Computed values

Within r2SCAN+rVV10, a surface Al atom (bonded to 4 O, and to O of the adsorbate; 1.8 Å below the adsorbate-free surface's top heavy atom) beside intact adsorbed Hf(OiPr)4 on a-Al2O3 (7.2 OH/nm²) (adsorption density 0.45 nm⁻²) (remark: one small patch, and a learned potential made the glass; the surface is metastable, as it has a lower form) is found to have a shortest Al–O bond length of 1.82 Å, a maximum bond distance r_max(Al–O) of 1.94 Å and an interatomic distance of the Al-O bond (substrate to adsorbate) of 1.84 Å.